monoclinic hafnium oxide (101̄) grown on cubic iridium(100) / r²SCAN+rVV10 (remark: this method missed its lab check) / film's through-thickness static dielectric constant κ 16.2
Pnma YScO3(100) on Im-3m Mo(110) / r²SCAN+rVV10 (remark: this method missed its lab check) / film's through-thickness static dielectric constant κ 20.2
I-42m Zr3GeO8(001) on Im-3m Mo(100) / r²SCAN+rVV10 (remark: this method missed its lab check) / film's through-thickness static dielectric constant κ 15.7
rhombohedral alumina(0001) grown on hexagonal tungsten mononitride (0001) / r²SCAN+rVV10 (remark: this method missed its lab check) / film's through-thickness static dielectric constant κ 11.3
Pm-3m BaZrO3(100) on Fm-3m VN(100) / r²SCAN+rVV10 (remark: carriers leaked into the film; it rests on a soft mode; this method missed its lab check) / film's through-thickness static dielectric constant κ 48.9
hexagonal beryllium oxide (101̄0) grown on rutile iridium oxide (101) / r²SCAN+rVV10 (remark: this method missed its lab check) / film's through-thickness static dielectric constant κ 6.70
tetragonal bismuth oxychloride (001) grown on α-Ta(110) / r²SCAN+rVV10 (remark: this method missed its lab check) / film's through-thickness static dielectric constant κ 11.8
P3221 SiO2(10-10) on Pm-3m RuAl(110) / r²SCAN+rVV10 (remark: this method missed its lab check) / film's through-thickness static dielectric constant κ 4.59
Pm-3m LaAlO3(110) on Fm-3m NiSi2(110) / r²SCAN+rVV10 (remark: this method missed its lab check) / film's through-thickness static dielectric constant κ 29.7
Pbca HfO2(010) on Fm-3m HfN(100) / r²SCAN+rVV10 (remark: this method missed its lab check) / film's through-thickness static dielectric constant κ 22.6
trigonal silicon nitride (101̄0) grown on cubic iridium(100), which rearranged / r²SCAN+rVV10 (remark: this method missed its lab check) / film's through-thickness static dielectric constant κ 7.84
monoclinic hafnium oxide (111̄) grown on α-Ta(100) / r²SCAN+rVV10 (remark: this method missed its lab check) / film's through-thickness static dielectric constant κ 16.8
monoclinic alumina(100) grown on cubic vanadium nitride (100) / r²SCAN+rVV10 (remark: this method missed its lab check) / film's through-thickness static dielectric constant κ 8.10
monoclinic ScAl₃N₄(010) grown on ML molybdenum diselenide / r²SCAN+rVV10 (remark: this method missed its lab check) / film's through-thickness static dielectric constant κ 9.16
orthorhombic calcium zirconate (010) grown on cubic iron(100) / r²SCAN+rVV10 (remark: it rests on a soft mode; this method missed its lab check) / film's through-thickness static dielectric constant κ 47.1
rock-salt magnesium oxide (100) grown on rutile ruthenium dioxide (100) / r²SCAN+rVV10 (remark: this method missed its lab check) / film's through-thickness static dielectric constant κ 9.81
X₁-La₂SiO₅(010) grown on cubic iridium(111) / r²SCAN+rVV10 (remark: this method missed its lab check) / film's through-thickness static dielectric constant κ 14.8
X₁-La₂SiO₅(010) grown on cubic hafnium nitride (100) / r²SCAN+rVV10 (remark: this method missed its lab check) / film's through-thickness static dielectric constant κ 14.7
P42/mnm MgF2(101) on Fm-3m Pd(111) / r²SCAN+rVV10 (remark: this method missed its lab check) / film's through-thickness static dielectric constant κ 4.81
cubic boron nitride (110) grown on fluorite-type nickel disilicide (110) / r²SCAN+rVV10 (remark: this method missed its lab check) / film's through-thickness static dielectric constant κ 7.13
orthorhombic AlGaN₂(010) grown on cubic zirconium nitride (100) / r²SCAN+rVV10 (remark: this method missed its lab check) / film's through-thickness static dielectric constant κ 8.77
P3221 SiO2(10-10) on monolayer MoS2 / r²SCAN+rVV10 (remark: this method missed its lab check) / film's through-thickness static dielectric constant κ 4.63
hexagonal beryllium oxide (101̄0) grown on rutile ruthenium dioxide (101) / r²SCAN+rVV10 (remark: this method missed its lab check) / film's through-thickness static dielectric constant κ 6.70
cubic barium zirconate (110) grown on fluorite-type nickel disilicide (110) / r²SCAN+rVV10 (remark: it rests on a soft mode; this method missed its lab check) / film's through-thickness static dielectric constant κ 48.6
cubic carbon(110) grown on cubic nickel monoaluminide (110) / r²SCAN+rVV10 (remark: this method missed its lab check) / film's through-thickness static dielectric constant κ 5.88
zircon-type zirconium silicate (110) grown on cubic titanium carbide (100) / r²SCAN+rVV10 (remark: this method missed its lab check) / film's through-thickness static dielectric constant κ 12.4
triclinic HZO(001) grown on cubic tantalum carbide (100) / r²SCAN+rVV10 (remark: this method missed its lab check) / film's through-thickness static dielectric constant κ 15.4
Pnma YScO3(100) on monolayer WS2 / r²SCAN+rVV10 (remark: this method missed its lab check) / film's through-thickness static dielectric constant κ 20.2
P42/mnm TiO2(100) on P-6m2 WC(10-10) / r²SCAN+rVV10 (remark: it rests on a soft mode; this method missed its lab check) / film's through-thickness static dielectric constant κ 195
trigonal silica(101̄0) grown on α-Al(111) / r²SCAN+rVV10 (remark: this method missed its lab check) / film's through-thickness static dielectric constant κ 4.60
monoclinic tantalum pentoxide (100) grown on tetragonal molybdenum dioxide (101) / r²SCAN+rVV10 (remark: this method missed its lab check) / film's through-thickness static dielectric constant κ 28.1
orthorhombic lanthanum scandate (100) grown on α-Al(110) / r²SCAN+rVV10 (remark: this method missed its lab check) / film's through-thickness static dielectric constant κ 27.8